Calculated properties

formula, space group, system, theory, remark, result
rutile GeO2, P42/mnm, "Rh on Ge's site, in its lowest form at each charge", HSE06, the supercell may bias an open shell's anisotropy; not checked against measurements, "ΔEf (q = 0) at a hydrostatic volume change ΔV/V0 = -1.5% 74 meV; ΔEf (q = 0) at a hydrostatic volume change ΔV/V0 = +1.5% -68 meV; change in defect formation energy at -2% biaxial strain in the (001) plane for charge state 0 49 meV; change in defect formation energy at +2% biaxial strain in the (001) plane for charge state 0 2 meV; change in defect formation energy at -1% strain under uniaxial stress along [100], charge state 0 2 meV; change in defect formation energy at +1% strain under uniaxial stress along [100], charge state 0 -4 meV"
monoclinic hafnia, -, "pair made of a Si-for-Hf substitution and Cu at an interstitial site, C1-symmetric defect with net charge +2", PBEsol at r2SCAN's lattice, -, minimum Si-O bond distance at the defect site 1.673 Å
W(110) clean surface, -, "reaction SiH2* → SiH* + H* (further dissociation; following SiH4 → SiH3* + H* and then SiH3* → SiH2* + H*; the grafted Si is bonded to four W of the surface), surface cell area 1.13 nm²", r2SCAN+rVV10, -, TS bond length of the Si–H bond that is cleaved 1.93 Å; lower-bound estimate of the transition structure's imaginary frequency 452 cm⁻¹
V_O near the interfaces of a HfO₂/SiO₂ bilayer on Si(110), -, "in SiO₂ (amorphous), 1.2 Å away from its boundary with the upper (110) side of the Si slab, interface no. 1, site with 2-fold silicon coordination", HISS, one site in one model; the defect moves or rebonds away from this site; a charge may be bound only by the small cell; the same calculation in HSE06 missed its lab check, effective correlation energy U for defect charge q = -1 0.28 eV
dissociation step *CH₃OH → *CH₃ + *OH on the (100) facet of Rh, -, -, harmonic transition-state theory on rev-vdW-DF2, this method missed its lab check on barriers, decadic logarithm of the forward rate coefficient in s⁻¹ at 200 °C -1.3; decadic logarithm of the forward rate coefficient in s⁻¹ at 300 °C 1.1; decadic logarithm of the forward rate coefficient in s⁻¹ at 400 °C 2.8; base-10 logarithm of the per-site reverse rate constant in s⁻¹ at 300 °C and unit coverages -4.1; base-10 logarithm of the reactive sticking coefficient at 300 °C -9.2
β-Ga2O3, C2/m, "Sn on Ga's site next to a vacancy of O, on the Ga site with 4 O neighbours at a mean 1.84 Å and the O site with 3 Ga neighbours at a mean 1.91 Å, net spin 1 μB at charge +2 and 0 μB at charge +1, in a metastable form at charge +2", DD-r2SCAN, one charge is never the lowest (negative U); the pair isn't bound at some charges, (+2/+1) defect level above the top of the valence band 1.87 eV; (+2/+1) defect level below the bottom of the conduction band 3.67 eV
otherwise clean Si(001)-(2×1) with one Sb substituent in the nearest equivalent top site unbonded to the site, -, "reaction Cl* + H* → HCl(g) (recombinative desorption) at neighbouring atoms of two dimers in one row (Si-Cl and Si-H), surface cell area 2.36 nm²", RPBE//r2SCAN+rVV10, not checked against measurements, "energy change of reaction, final state = separated products 2.10 eV"
silicon-rich amorphous SiN:H network in which H makes up 13% of the atoms (Si₅₂N₅₆H₁₆ cell), -, "reaction Si-N + HCl → Si-Cl + H-N of one molecule with one Si-N bond, post-reaction configuration for one typical 1.71 Å bond, original first shell of the attacked Si: 4 N, of the leaving N: 3 Si at 105° and 117° to the bond", r2SCAN+rVV10, the glass is a bond-switching model; the attacked bond doesn't fully break, Bader atomic charge Q of the attacked silicon centre 3.05 e; QTAIM charge of the leaving N atom -2.02 e; net Bader charge on the reacting molecule's Cl -0.75 e; atoms-in-molecules (AIM) net charge of the transferred hydrogen 0.46 e
non-crystalline In-Zn oxide of metal composition In:Zn = 1:2, -, "In atom (bonded to 5 O; 2.73 Å from the defect) at interstitial H (charge +1; as a hydroxyl; nearest metals Zn at 2.3 Å, In at 2.7 Å, Zn at 2.8 Å, In at 2.9 Å and Zn at 3.0 Å)", LAK on r2SCAN geometries, "such values missed their lab check, which had only other elements; a learned potential made the glass; includes a lasting rearrangement of the glass", ¹¹⁵In C_Q 151 MHz
surface reaction Si₂H₆_ad → SiH₃SiH₂_ad + H_ad on Si-terminated NbSi₂(101̄2) in the presence of 6.5 coadsorbed Br per nm², -, 1.53 nm² surface supercell, harmonic transition-state theory on optB88-vdW//rev-vdW-DF2, the same calculation in rev-vdW-DF2 missed its lab check on clean surfaces' barriers; the saddle has no imaginary mode on a rigid slab; the surface itself rearranges; any barrier to entering the layer is left out; DFT didn't follow the whole path, "log10 γ (reaction probability per gas-phase collision with the surface, no blocking by the layer, 300 °C) -7.9"
bare Mo(110) surface, -, "band of the rock of CH3 bonded to N (mixed with the wag of CH2 bonded to two Mo and N; 2 modes per cell) at the reacting site after the step NMe2* → MeN=CH2* + H* (earlier: NMe2 is adsorbed alone), 1.1 nm² supercell", r2SCAN+rVV10, such values missed their lab check in r2SCAN+rVV10; the product may have lower forms, harmonic vibrational frequency of the band's lowest mode 1099 cm⁻¹; highest harmonic frequency in the band 1122 cm⁻¹
hexagonal zirconium, #194, "shear plane (0001), shear direction [11̄00], remaining stresses zero", r2SCAN, -, modulus of rigidity at low strain 34 GPa
CaMgSi₂O₆ in non-crystalline form, -, "reaction Si-O + HF → Si-F + H-O of one molecule with one Si-O bond, saddle point for a typical Si–O bond (1.67 Å), Si coordinated by 4 O, leaving O coordinated by 2 Si and 1 Ca, angles to the bond 88° and 111°", r2SCAN+rVV10, a learned potential made the glass; other bonds change too, Bader atomic charge Q of the attacked silicon centre 3.20 e; QTAIM charge of the leaving O atom -1.53 e; net Bader charge on the reacting molecule's F -0.86 e; atoms-in-molecules (AIM) net charge of the transferred hydrogen 0.67 e
reaction Sc(MeCp)* + H* → Sc* + MeCpH* on Sc/Si-terminated ScSi(010) (axes c < a < b), -, MeCpH: 1-methylcyclopentadiene, harmonic transition-state theory on r2SCAN+rVV10//rev-vdW-DF2, "the same calculation in rev-vdW-DF2 missed its lab check on barriers; the saddle is only one stage's, and another may be higher; a lower path, on which other bonds change too, may exist; DFT didn't follow the whole path", "common logarithm of the rate constant of the forward reaction in s⁻¹ per site, at 200 °C and unit coverages -17.5; common logarithm of the rate constant of the forward reaction in s⁻¹ per site, at 300 °C and unit coverages -12.2; common logarithm of the rate constant of the forward reaction in s⁻¹ per site, at 400 °C and unit coverages -8.5; base-10 logarithm of the per-site reverse rate constant in s⁻¹ at 300 °C and unit coverages 6.6"
gallium arsenide, -, "pair made of a Sn-for-Ga substitution and a missing As atom, net magnetization 1 μB (q = +1), 0 μB (q = 0), metastable geometry for q = +1", HISS, "one charge is never the lowest (negative U); one vibration describes it poorly; such barriers missed their lab check, and real ones can be far lower", "classical thermal barrier for hole capture from the 1D configuration-coordinate model, starting charge state 0 0.08 eV; Eb (Marcus), hole capture, q = 0 0.01 eV"
orthorhombic hafnium disilicide, #63, "isolated 0.97 nm thick (010) slab, slab of 6 atomic planes cleaved to leave Si 2.10 Å above the underlying Hf plane on each face, conduction along [001] at 300 K", PBEsol on rescaled r2SCAN geometries, not checked against measurements, ballistic conductance per unit width G/W 10.0 G₀/nm; G_ballistic/A 0.803 ×10¹⁵ S/m²; ballistic conductance per unit area normalised by its bulk value 1.90; electrical conductivity normalized to the bulk value for the same constant relaxation time 1.39
zinc oxide, -, "pair made of a missing Zn atom and H at an interstitial site, net magnetization 1 μB (q = 0), 0 μB (q = -1)", HISS + one-dimensional multiphonon theory with HSE06 coupling, "from an extrapolated curve; near or past the s-wave limit, so it only shows fast capture; such values missed their lab check badly, and real capture can be far faster", "direct multiphonon hole capture cross-section at 300 K, charge state -1 7.2e-13 cm²"
substitutional H at the Ta site 4.2 Å below the Si-terminated TaSi₂(101̄2) surface, -, "H at the vacancy edge, cost of creating the vacancy included", RPBE on rescaled rev-vdW-DF2 geometries, the same calculation in rev-vdW-DF2 missed its lab check on pure metals, "energy to substitute H for Ta, with H from ½ H₂(g) and Ta returned to Ta(s) 4.00 eV"
Al(CH3CH(CH2)CH3)(iPr-amd) adsorbed on Al/Cu-terminated η2-CuAl(001) (axes b < c < a), -, "iPr-amd: N,N'-diisopropylacetamidinate", RPBE//rev-vdW-DF2, the same calculation in rev-vdW-DF2 missed its lab check, "formation energy relative to Al(s), CH₄(g), NH₃(g) and H₂(g) 11.12 eV"
(0001) face of beta-Si₃N₄ carrying 6.0 NH₂ sites and 6.0 NH sites per nm², -, "band of the symmetric C-H stretch of CH2 bonded to C and Ru (2 modes per cell) at the reacting site after the step Ru(dmbd)(CO)3 → Ru(dmbd)(CO)2* + CO (dmbd = 2,3-dimethylbutadiene), 1.5 nm² supercell", rev-vdW-DF2, the product may have lower forms, average length of the stretching bonds 1.095 Å
indium phosphide, -, "P self-interstitial, net magnetization 0 μB (q = +3), 1 μB (q = +2)", HSE06, one charge is never the lowest (negative U), (+3/+2) defect level above the top of the valence band 0.25 eV; (+3/+2) defect level below the bottom of the conduction band 1.10 eV
"aniline adsorbed on Ge(111), with one H on each top Ge atom", -, "intact molecule, surface coverage 0.80 nm^-2", RPBE-D3//r2SCAN+rVV10, not checked against measurements, "electronic adsorption energy ΔE_ads, exothermic negative -0.41 eV"
"amorphous mixed oxide of indium, gallium and zinc in the atomic proportions 1:2:1", -, "O atom (neighbours Ga at 1.86 Å (which has 4 O), Ga at 1.86 Å (5 O), In at 2.25 Å (6 O)), quenched sample no. 7, free of defects", HSE06 ΔSCF on r2SCAN geometries, not checked against measurements; a learned potential made the glass, O 1s XPS binding energy shift vs. the mean over O atoms in the defect-free film -0.21 eV
hexagonal tantalum nitride, #189, "P bound to the Ta vacancy, energetically most favorable Ta site, P adjacent to 3 N", r2SCAN, "not checked against measurements; the small cell strains the interstitial, raising its energy; includes the vacancy's move to another kind of site", binding energy of interstitial phosphorus to the vacancy excluding ZPE (positive for attraction) 3.62 eV; vacancy trapping energy of interstitial phosphorus with zero-point correction (positive when trapping is favorable) 3.64 eV
non-crystalline Ga-Zn oxide of metal composition Ga:Zn = 1:2, -, "Zn atom (bonded to 4 O; 3.76 Å from the defect) at an O vacancy with one H 2.6 Å away (charge -1; as H on metal; the missing O was bonded to 4 Zn; the metals nearest to the vacant site are Zn at 1.5 Å, Zn at 1.6 Å, Zn at 1.8 Å, Zn at 2.1 Å and Zn at 3.5 Å)", LAK on r2SCAN geometries, "such values missed their lab check; a learned potential made the glass; metals trap two of the electrons, and in HSE06 such forms are almost never as stable as charge +1", C_Q(⁶⁷Zn) 16.8 MHz
gaseous FeF(CO)4, -, name: tetracarbonylfluoroiron, binary-encounter-Bethe (BEB) theory on G0W0 levels//ωB97X-D3(BJ), not checked against measurements, peak electron-impact total ionization cross section (TICS) 16.9 Å²; electron energy at the ionization cross section maximum 102 eV
α-cristobalite SiO₂(101) with 4.9 Q3 silanols (single Si-OH) per nm², -, "reaction O-SbCl2* + Te(SiMe3)2 → O-SbCl(Te(SiMe3))* + SiMe3Cl (ligand swap with a co-reactant; following O-H* + SbCl3 → O-SbCl2* + HCl; the grafted Sb is bonded to one O of the surface), surface cell area 1.63 nm²", ωB97M-V//r2SCAN+rVV10, not checked against measurements, "activation barrier relative to the adsorbed state 1.01 eV; transition state energy with respect to the isolated reactants -0.05 eV; reverse activation barrier measured from the adsorbed final state 1.16 eV; maximum uphill energy along the full pathway through desorption, from any state to any later one 1.01 eV"
amorphous In-Ga-Zn oxide (In:Ga:Zn = 2:1:3), -, metal atom (of those within 4 Å) whose 1s level changes most at an O vacancy (charge +2), LAK ΔSCF on r2SCAN geometries, not checked against measurements; a learned potential made the glass; some sites include a lasting rearrangement of the glass, 1σ spread of the In 3d core-level binding-energy shift over 13 sites where that atom is In 0.35 eV; 1σ spread of the Zn 2p core-level binding-energy shift over 17 sites where that atom is Zn 0.44 eV
molybdenite (molybdenum disulphide), #194, "pair made of a Se-for-S substitution and H at an interstitial site, 2H polytype, at the measured lattice, charge -1, Cs symmetry, local vibrational mode: the 3rd highest of 3, a bend or wag of H across its bond to S", PBEsol, -, harmonic wavenumber 604 cm⁻¹
RuH(PF₃)₄* dissociation to Ru(PF₃)₄* + H* at the (0001) surface of ruthenium, -, -, harmonic transition-state theory on optB88-vdW//rev-vdW-DF2, the same calculation in rev-vdW-DF2 missed its lab check on barriers; a bond is so stretched that an adsorbate may be little more than its pieces, decadic logarithm of the forward rate coefficient in s⁻¹ at 200 °C 12.4; decadic logarithm of the forward rate coefficient in s⁻¹ at 300 °C 12.6; decadic logarithm of the forward rate coefficient in s⁻¹ at 400 °C 12.7
alpha-aluminum oxide, #167, "Tc-for-Al substitution, most stable geometry for each charge state", DD-r2SCAN, the supercell may bias an open shell's anisotropy; not checked against measurements, "lowest of the three principal elastic dipole components, charge +1, Fermi level pinned to the VBM (positive = lattice dilation) 9.5 eV; middle principal elastic dipole moment at charge +1, Fermi level at VBM (sign convention: positive expands the crystal) 9.5 eV; maximum eigenvalue of the elastic dipole tensor Pij for q = +1 and EF = E_VBM (positive = expansive) 16.9 eV"
cubic titanium nitride, #225, "open step along [112̄] on the Ti-terminated (111) surface, unreconstructed single-layer step, (7 11 9) vicinal, 13.4 Å terraces, lowest-energy PBEsol edge termination at midway chemical potentials, least-coordinated atom Ti with 3 neighbours, 1 excess N per period relative to bulk and terraces", LDA on rescaled PBEsol geometries, the same calculation in r2SCAN+rVV10 missed its lab check; the unreconstructed terrace may be unstable against steps, formation energy per step period at the center of the chemical potential range bounded by the pure elements -1009 meV; step line energy at the midpoint of the chemical potential range bounded by the pure elements -197.0 meV/Å; formation energy per step period at the chemical potential of elemental titanium 1169 meV; formation energy per step period at the chemical potential of elemental nitrogen -3187 meV